Computed values

When K4S2SeZn [P-1, No. 2] (temperature: 200) is calculated with Boltzmann equation in the hybrid HSE06, the average κL at 200 K (HSE06, BTE) is 0.56 W/m·K, the LTC in the most thermally resistive direction at 200 K from the phonon Boltzmann equation at the HSE06 level is 0.43 W/m·K, the max-to-min anisotropy ratio of the phonon thermal conductivity at 200 K from HSE06 BTE calculations is 1.63, the avg. phonon linewidth/frequency (200 K, BTE, HSE06) is 6.38 % and the wave-like tunneling fraction of κL at 200 K from the Boltzmann transport equation with HSE06 is 39.06 %.
When Pd3Ti [I4/mmm, No. 139] is calculated with PBEsol, the incompressibility is 203 GPa.
We ran revTPSS on MoVW [P3m1, No. 156] and found that its magnetization M is 0.00 μB/atom.
When Ca2NNa5 [R-3m, No. 166] is calculated with r2SCAN, the magnetization M is 0.00 μB/atom.